First-principles data

With r2SCAN, we obtain for BaBe2(BO3)2 in C2/c, #15 a calculated E_gap of 6.32 eV.
Calculations on Cs2KGaP2 in Ibam with HSE06 yield a calculated E_gap of 1.81 eV.
Calculations on PdInF6 in P-1 with HSE06 yield a calculated E_gap of 2.56 eV.
Calculations on pyrite-type rhodium disulfide with HSE06 yield a calculated E_gap of 0.00 eV.
Calculations on TlSnBrF2 in P21/m, #11 with HSE06 yield a calculated E_gap of 3.44 eV.
Calculations on MgCd2ZnO4 in Imma, #74 with HSE06 yield a calculated E_gap of 1.92 eV.
Calculations on Ti3V2P3 in P63/mcm, #193 with r2SCAN yield a calculated E_gap of 0.00 eV.
Calculations on AuRhO2 in P63/mmc, #194 with HSE06 yield a calculated E_gap of 1.71 eV.